Calculated properties

hydroxylated monoclinic HfO$_{2}$ ($\bar{1}$11) facet with 2.3 terminal OH and 2.3 μ-OH groups per nm², Sb atom (in C4H12N2Sb; bonded to 2 N, and to O of the surface) of the adsorbed product of the step O-H* + Sb(NMe2)3 → O-Sb(NMe2)2* + HNMe2, coverage 0.76 per nm²; r2SCAN ΔSCF on r2SCAN+rVV10 geometries (remark: its lab check passed, but had no case like this; its calibration, in a metal, may not carry over; the product may have lower forms; less sure, as electrons probably drifted into a level that the hole pulls down); Sb 3d5/2 core-level binding energy (CLBE, from the surface's pre-adsorption vacuum level, aligned to one measured peak) 535.24 eV
wurtzite AlN:Si with 6.25% cation-site substitution and 2.08% of cation sites vacant for charge compensation, (0001) film at -2% biaxial strain, one quasi-random Al44Si3N48 cell, uniform polarization reversal through the layered hexagonal structure; DFT-PBEsol (remark: not checked against measurements); ferroelectric switching barrier 518.9 meV per formula unit; energy of the polarization-reversed state with respect to the starting state, for a fixed dopant arrangement -0.2 meV per formula unit; P$_{sp}$ (half the switching charge along c) 145.5 μC cm⁻²
a single H adatom on monolayer 1T-SnS2; HSE06//r2SCAN+rVV10 (remark: the same calculation in r2SCAN+rVV10 missed its lab check on barriers; the program warned about an electronic state; may depend on the cell and k-mesh); minimum activation energy for surface diffusion by hopping 0.440 eV
Hf(N(CH3)2)3(NH2)Cp adsorbed on Hf/N-terminated HfN(100); rev-vdW-DF2 (remark: this method missed its lab check); E$_{f}$ (vs. Hf(s), CH$_{4}$(g), NH$_{3}$(g), H$_{2}$(g)) 4.97 eV
bare amorphous InGaZnO4, one impact of a neutral 25 eV Ar atom, incident along the normal, aimed at a point 0.1 Å from the middle of the widest gap between the top atoms, on a line that passes 1.13 Å from O 1.8 Å below the top and 1.83 Å from Zn 2.4 Å below the top, slab at 0 K, at the moment of the greatest force on the projectile; RPBE on r2SCAN geometries (remark: not checked against measurements; one trajectory, not a mean; a learned potential made the glass); P.E. w.r.t. the resting slab and a non-interacting projectile 14.66 eV
C (space group Fd-3m), Al on C's site next to Mg on C's site, charge +1, spin 1, about C3v symmetry, nucleus: Al with 9 C at 1.78 to 2.11 Å and 1 Mg at 2.12 Å, part of the defect, 3.63 Å from the atom with the most spin; DFT-HSE06; e²qQ/h of ²⁷Al 11.1 MHz; asymmetry parameter η 0.00; spin-up minus spin-down electron count in the atom's Voronoi cell 0.002 electrons; spin-up minus spin-down s occupation in the atom's PAW sphere -0.001 electrons; p-projected spin magnetization within the atom's PAW sphere 0.002 electrons; d-orbital spin population in the atom's PAW sphere 0.002 electrons
amorphous In-Zn-O with In:Zn = 1:3, Zn atom (bonded to 4 O; 2.83 Å from the defect) at an O vacancy (charge 0; the missing O was bonded to 2 In and 1 Zn; nearest metals In at 2.0 Å, In at 2.1 Å, Zn at 2.6 Å, Zn at 2.8 Å and Zn at 3.4 Å); DFT-r2SCAN (remark: not checked against measurements; a learned potential made the glass; it may ionize in a larger cell; with the core hole its sign may differ); initial-state Zn 1s core-level binding energy shift relative to the Zn average in the defect-free film 0.34 eV; Zn 1s binding energy shift without final-state effects, relative to the same atom in the absence of the defect 0.19 eV
amorphous In-Zn-O with In:Zn = 1:5, O atom (neighbours Zn at 1.94 Å (which has 3 O), Zn at 1.97 Å (4 O), Zn at 2.04 Å (4 O), In at 2.14 Å (5 O); 2.63 Å from the defect) at interstitial H (charge -1; as H on metal; nearest metals Zn at 1.6 Å, Zn at 1.6 Å, Zn at 2.6 Å, Zn at 2.7 Å and Zn at 2.9 Å); DFT-r2SCAN (remark: such values missed their lab check; a learned potential made the glass; the structure isn't a minimum in HSE06; usually not the lowest form at this charge; includes a lasting rearrangement of the glass); ¹⁷O QCC (C_Q) -1.90 MHz; electric field gradient asymmetry parameter 0.53
the gas-phase dissociative electron attachment e⁻ + Hf(OMe)4(PMe3) → Hf(OMe)4⁻ + PMe3; r2SCAN-D4//ωB97X-D3(BJ) (remark: not checked against measurements); thermochemical reaction threshold ΔE(0 K) 1.12 eV
one additional O atom incorporated in an amorphous ZrB$_{2}$ matrix, mean over cells, without zero-point energy; DFT-r2SCAN (remark: not checked against measurements; a most stable site has a host atom moved to another place, and a lower one may have been missed; a cell of the glass isn't fully settled; a learned potential made the glass); energy change per atom on dissolving from triplet O$_{2}$ gas into the most stable site -4.21 eV
W (space group Im$\bar{3}$m), ordered alloy with Cu on 1 of 16 W sites, neutral W15Cu cell of symmetry Pm-3m, in tension along [100], other stresses relaxed; DFT-r2SCAN; ΔV/V$_{0}$ at 1% tensile strain 0.4 %; ΔV/V$_{0}$ at 2.5% tensile strain 1.0 %; ΔV/V$_{0}$ at 5% tensile strain 2.0 %; ΔV/V$_{0}$ at 7.5% tensile strain 2.9 %; ΔV/V$_{0}$ at 10% tensile strain 3.5 %; ΔV/V$_{0}$ at 12.5% tensile strain 3.8 %
planar-constrained hexagonal h-Al$_{0.67}$Sc$_{0.33}$N with 8.33% of the cations replaced by Zn and 8.33% by Hf, stress-free, one quasi-random Al24Sc16Hf4Zn4N48 cell; r2SCAN+rVV10; average Bader charge of Al 2.50 e; average Bader charge of Sc 1.88 e; average Bader charge of Hf 2.35 e; average Bader charge of Zn 1.11 e; average Bader charge of N -2.17 e
CHCHNH* on Al-terminated NiAl(100); RPBE//rev-vdW-DF2 (remark: the same calculation in rev-vdW-DF2 missed its lab check); E$_{form}$ (ref. CH$_{4}$(g), NH$_{3}$(g), H$_{2}$(g)) 1.62 eV
Ga$_{2}$O$_{3}$ in the amorphous phase, Ga atom (bonded to 5 O; 3.85 Å from the defect) at interstitial H (charge -1; as a hydroxyl; nearest metals Ga at 2.4 Å, Ga at 2.5 Å, Ga at 2.6 Å, Ga at 2.6 Å and Ga at 2.9 Å); LAK on r2SCAN geometries (remark: such values missed their lab check; a learned potential made the glass; metals trap two of the electrons; includes a lasting rearrangement of the glass); ⁷¹Ga quadrupole coupling C_Q (eQV_zz/h) -14.9 MHz
gaseous BMe2(NH2), name: aminodimethylborane; binary-encounter-Bethe (BEB) theory on G0W0 levels//ωB97X-D3(BJ) (remark: not checked against measurements); total ionisation cross section σ$_{ion}$ for 12 eV electrons 0.215 Å²; total ionisation cross section σ$_{ion}$ for 15 eV electrons 1.29 Å²; total ionisation cross section σ$_{ion}$ for 20 eV electrons 3.87 Å²; total ionisation cross section σ$_{ion}$ for 30 eV electrons 7.61 Å²; total ionisation cross section σ$_{ion}$ for 50 eV electrons 10.6 Å²; total ionisation cross section σ$_{ion}$ for 70 eV electrons 11.2 Å²
uncovered (0001) face of ruthenium, band of the antisymmetric C-H stretch of CH3 bonded to three Ru (2 modes per cell) at the reacting site after the step InMe3 → InMe2* + Me*, 1.0 nm² cell; DFT-PBEsol (remark: not checked against measurements; the product may have lower forms); absolute IR intensity A per cell (E-field perpendicular to the surface) 0.1 km/mol
hydroxylated α-cristobalite SiO$_{2}$(101) (single silanols, 4.9 OH/nm²), band of the antisymmetric N-C stretch of CH3 bonded to N (mixed with the rock of CH3 bonded to N; the higher in wavenumber of 2 such; 2 modes per cell) at the reacting site after the step O-Mo(NMe2)3* → O-MoH(NMe2)2* + MeN=CH2 (earlier: Mo(NMe2)4 binds at O-H and loses NMe2 as HNMe2), 1.6 nm² cell; r2SCAN+rVV10 (remark: the product may have lower forms); mean internuclear distance r of the bonds taking part in the stretch 1.456 Å; Cartesian interatomic force constant along the bond 18.7 eV/Å²; relative weight of the specified vibration in the band 67 %
β-SiC, Ag substituting for Si (AgSi), 3C polytype, charge 0, spin 3/2, about Td symmetry, nucleus: Si with 4 C at 1.89 Å, 5.34 Å from the atom with the most spin, mean of 12 alike; PBEsol on HSE06 geometries (remark: the isotropic part lacks core polarization); isotropic part of the ²⁹Si hyperfine tensor 0.44 MHz; axial component b of the ²⁹Si hyperfine tensor (A∥ = a + 2b) -0.04 MHz
cubic Y$_{2}$O$_{3}$, Sc substituting for Y (ScY), on the Y site with 6 O neighbours at a mean 2.28 Å, net spin 1 μB at charge +1 and 0 μB at charge 0; DD-r2SCAN (remark: the host also self-traps holes; from an extrapolated curve; such barriers missed their lab check, and real ones can be far lower); classical barrier to hole trapping by the defect in charge state 0, from configuration-coordinate curves 0.01 eV; Marcus-theory energy barrier to hole capture, initial charge 0 0.02 eV
aqueous half-reaction [Ni(NH$_{3}$)$_{4}$(H$_{2}$O)$_{2}$]³⁺ + e⁻ → [Ni(NH$_{3}$)$_{4}$(H$_{2}$O)$_{2}$]²⁺; r2SCAN-D4/SMD//B3LYP-D4 with no outer waters and a literature proton hydration energy (remark: the same calculation in ωB97M-V/SMD missed its lab check; the method's mean absolute error on like measurements is 0.26 V); standard half-cell reduction potential versus SHE 1.35 V
the reaction MoI* → Mo* + I* on Si-terminated Mo5Si3(110); RPBE//rev-vdW-DF2; barrier height from the adsorbed reactant to the transition state 1.29 eV
zero-bias (short-circuit) capacitor with Ru(0001) contacts on both faces of a P42/nmc Hf$_{0.5}$Zr$_{0.5}$O$_{2}$(100) layer, 8 cation planes thick, ordered alloy, clamped to the polar phase's lattice, pseudocubic indices, fourfold axis in the plane along the polar phase's long axis, hcp Ru strained to fit the film, abrupt single-domain model, at the wider of its two interfaces; r2SCAN+rVV10 (remark: not checked against measurements; the electrode is strained by up to 5.9%; the film reconstructed here); areal density of O(film)–Ru(electrode) contacts 11.4 per nm²; shortest contact distance between film O and electrode Ru atoms 1.99 Å; avg. contact length, film O to electrode Ru 2.12 Å; areal density of Zr(film)–Ru(electrode) contacts 13.9 per nm²; shortest contact distance between film Zr and electrode Ru atoms 2.79 Å; avg. contact length, film Zr to electrode Ru 3.31 Å
GaN(10$\bar{1}$0) slab with 3.0 HBr per nm² adsorbed on its originally bare surface, 0.99 nm² cell; r2SCAN+rVV10 (remark: from a provisional projection); average H–N ICOHP of added H bonded to 1 N -8.61 eV; ⟨ICOBI⟩(H–N), added H, CN_N = 1 0.84
amorphous Ga-Zn-O with Ga:Zn = 5:1, O atom (bonded to 4 Ga at 1.89 to 2.04 Å), defect-free, quenched sample 8; r2SCAN with semicore states (remark: such values missed their lab check; a learned potential made the glass); ¹⁷O QCC (C_Q) 1.65 MHz
reaction Rh(EtCp)(cod)* → Rh(cod)* + (EtCp)* on Rh(211) precovered with 1.1 (EtCp) per nm², 1.78 nm² cell, cod: 1,5-cyclooctadiene; RPBE//rev-vdW-DF2 (remark: an adsorbate's ring lies on the surface, and has nearly left its metal; the reactant is unbound in this method, so this means little); barrier height from the adsorbed reactant to the transition state 1.01 eV
bare w-ZnO(10$\bar{1}$0), surface Zn atom (bonded to 3 O, and to C of the adsorbate; 0.3 Å above the adsorbate-free surface's top heavy atom) beside the adsorbed product of the step InMe3 → InMe2* + Me*, coverage 0.75 per nm²; PBEsol ΔSCF on r2SCAN+rVV10 geometries (remark: its lab check passed, but had no case like this; the product may have lower forms); Zn 2p3/2 CLS relative to the substrate component -0.22 eV
outward migration of fluorine at Nb(110), 1.6 F atoms/nm², from its most stable site up to 2.15 Å deep to that on the surface; RPBE on rescaled rev-vdW-DF2 geometries (remark: not checked against measurements); overall barrier height excluding zero-point energy 0.21 eV
corundum (Al$_{2}$O$_{3}$), C-La pair (CAl–LaAl), charge 0, spin 1/2, about C1 symmetry, nucleus: O with 1 C at 1.42 Å and 3 Al at 1.90 to 2.11 Å, 1.42 Å from the atom with the most spin; DD-PBE0 on HSE06 geometries; isotropic hyperfine interaction with the oxygen-17 nucleus -37.0 MHz; axial component of the ¹⁷O hyperfine tensor, (A∥ − A$_{iso}$)/2 -10.8 MHz; ¹⁷O C$_{Q}$ -7.65 MHz; spin-up minus spin-down electron count in the atom's Voronoi cell 0.054 electrons
a parallel bilayer of GaSe-type AlSe on HfSe2 midway between AbC AbbA and AbC BccB stacking, sites lettered from the bottom, anions in capitals, strained to a common lattice; DFT (LDA) (remark: not checked against measurements); energy relative to AbC AbbA stacking 24.54 meV per unit cell; vertical separation between the closest atomic planes of neighboring layers 3.159 Å; out-of-plane potential difference (top minus bottom, in vacuum) 117.2 mV
near-interfacial As vacancy in the Al$_{2}$O$_{3}$/InAs(001) heterostructure (In-terminated substrate), 8.2 Å into the InAs from interface 2, the lower cation-terminated (001) face of InAs against Al2O3, at a site bonded to 4 In; DFT-r2SCAN (remark: one site in one model; the same calculation in HSE06 missed its lab check); effective electron correlation energy, U_eff, of the defect in charge state +2 -0.55 eV; effective electron correlation energy, U_eff, of the defect in charge state +1 0.98 eV; effective electron correlation energy, U_eff, of the defect in charge state 0 -0.16 eV
gaseous Fe(C9H15O2)3 (C9H15O2 has SMILES CCCCC(C(C)=O)=C(C)[O-]), from the crystal with space group P-1, 2 formula units per primitive cell, hypothetical packing copied from the Co analogue; r2SCAN on geometries relaxed in each spin; ΔE(S = 5/2 → S = 1/2) 21 kJ/mol; ΔE(S = 5/2 → S = 3/2) 63 kJ/mol
loss of one N atom from adsorbed N$_{2}$O to the Mo(110) surface, leaving NO* and N*, at a N(CH$_{3}$)$_{2}$ precoverage of 4.5 per nm², 1.12 nm² cell; r2SCAN+rVV10//rev-vdW-DF2 (remark: the same calculation in rev-vdW-DF2 missed its lab check on clean surfaces' barriers; the layer rearranges into a higher form than its reference, and a lower one may exist; no saddle, as the path falls straight to the products); ΔE from the separately adsorbed products to the top of the proposed path 2.90 eV